| Formula | Symmetry | Method | Result |
|---|---|---|---|
| orthorhombic NiMn2(BO3)2 | P21212, no. 18 | r²SCAN | magnetic moment per atom 0.00 μ_B/atom |
| monoclinic CoGa2F9 | C2/m, no. 12 | r²SCAN+U | mass per unit volume 3.79 g/cm^3; decomposition energy (negative if stable) 38 meV atom⁻¹ |